Computed values

compound & space group & case & functional & result \\
\hline
BaCuSnGe$_2$ & I4mm & - & DFT (PBEsol) & density of states within about 0.4 eV of the Fermi level 0.294 states/eV per atom; highest zone-centre vibration of the computed cell 182.0 cm⁻¹; energy of mixing from BaCuSn3 and BaCuGe3 in the I4mm structure 22.81 meV/atom \\
TiSn$_3$Se$_8$ & P2/m & uniaxial strain ∥ [100]: +2.4% & HSE06+D3(BJ) & density of states within about 0.4 eV of the Fermi level 0.122 states/eV per atom; energy relative to the unstrained cell 4.249 meV/atom; uniaxial stress, positive in tension 2.347 GPa \\
W$_3$Pt$_6$CoCu$_2$ & Cmmm & - & HISS & density of states within about 0.4 eV of the Fermi level 0.325 states/eV per atom; spin polarisation near the Fermi level -5.36 %; largest spin moment on one atom 2.106 μB; energy of mixing from WPt2Cu and WPt2Co in the P4/mmm structure 16.72 meV/atom \\
Ti3AsN2 & P63/mmc & - & DFT-LDA & density of states within about 0.4 eV of the Fermi level 0.522 states/eV per atom \\
Cu3Au-type HfIr$_3$ & - & - & MS-PBEl & density of states within about 0.4 eV of the Fermi level 0.698 states/eV per atom \\
Ti$_2$VCu & P4$_2$/mmc & - & HSE03 & density of states within about 0.4 eV of the Fermi level 0.806 states/eV per atom \\
Cr$_2$InB$_2$ & Cmmm & - & LAK & density of states within about 0.4 eV of the Fermi level 0.718 states/eV per atom \\
ordered Y$_3$HgAl$_{0.5}$In$_{1.5}$ & I4mm & - & r²SCAN-L & density of states within about 0.4 eV of the Fermi level 0.657 states/eV per atom \\